DFT results

## Cu substituting for Si at the Σ5 (310)[001] symmetric tilt grain boundary in diamond-cubic Si, charge 0, one solute atom per 0.94 nm²
DFT (r2SCAN) results
remark: not checked against measurements
min E_seg vs. substitutional solute in bulk Si (E_seg < 0: segregation favored): -0.65 eV